DFT results

| crystal | space group | functional | result |
|---|---|---|---|
| DyCe2Cs3S6 | C2/m | r2SCAN+rVV10 | n-type DOS effective mass 0.86 m_0; 300 K effective density of conduction-band states N_C 2e+19 cm^-3; energy offset of the next same-spin conduction band 0.25 eV; energy of the opposite-spin conduction band minimum above the CBM 0.09 eV; density-of-states mass m_d* for holes 14 m_0; effective density of states for holes at T = 300 K 1.3e+21 cm^-3 |
| rhombohedral pyrochlore Zn2La3Sb3O14 | - | r²SCAN | n-type DOS effective mass 0.38 m_0; 300 K effective density of conduction-band states N_C 6e+18 cm^-3; E_CB2 − E_CB1 1.10 eV; effective mass (holes) 1.7 m_0; density-of-states mass m_d* for holes 3.3 m_0; effective density of states for holes at T = 300 K 1.5e+20 cm^-3 |
| BaSr2MoN4 | Pmn21 | r²SCAN | n-type DOS effective mass 1.8 m_0; 300 K effective density of conduction-band states N_C 5.9e+19 cm^-3; E_CB2 − E_CB1 0.13 eV; effective mass (holes) 2.5 m_0; density-of-states mass m_d* for holes 3.4 m_0; effective density of states for holes at T = 300 K 1.6e+20 cm^-3 |
| Cs3CuBr5 | Ibam | r2SCAN+rVV10 | n-type DOS effective mass 9.0 m_0; 300 K effective density of conduction-band states N_C 6.8e+20 cm^-3; energy offset of the next same-spin conduction band 0.00 eV; energy of the opposite-spin conduction band minimum above the CBM 4.07 eV; effective mass (holes) 3.0 m_0; density-of-states mass m_d* for holes 2.4 m_0 |
| La2AuAlTe5 | Cmc21 | r2SCAN+rVV10 | n-type DOS effective mass 0.41 m_0; 300 K effective density of conduction-band states N_C 6.7e+18 cm^-3; E_CB2 − E_CB1 0.27 eV; effective mass (holes) 0.58 m_0; density-of-states mass m_d* for holes 0.95 m_0; effective density of states for holes at T = 300 K 2.3e+19 cm^-3 |
| BiY2Na3Se6 | C2/m | r2SCAN+rVV10 | n-type DOS effective mass 1.3 m_0; 300 K effective density of conduction-band states N_C 3.7e+19 cm^-3; E_CB2 − E_CB1 0.18 eV; effective mass (holes) 1.3 m_0; density-of-states mass m_d* for holes 4.9 m_0; effective density of states for holes at T = 300 K 2.7e+20 cm^-3 |
| UZnPbO5 | C2/c | r²SCAN | n-type DOS effective mass 11 m_0; 300 K effective density of conduction-band states N_C 8.6e+20 cm^-3; E_CB2 − E_CB1 0.00 eV; effective mass (holes) 4.2 m_0; density-of-states mass m_d* for holes 8.8 m_0; effective density of states for holes at T = 300 K 6.5e+20 cm^-3 |
| Pt2CuAg2O6 | C2/m | r²SCAN | n-type DOS effective mass 2.3 m_0; 300 K effective density of conduction-band states N_C 8.9e+19 cm^-3; energy offset of the next same-spin conduction band 0.21 eV; effective mass (holes) 4.8 m_0; density-of-states mass m_d* for holes 6.6 m_0; effective density of states for holes at T = 300 K 4.2e+20 cm^-3 |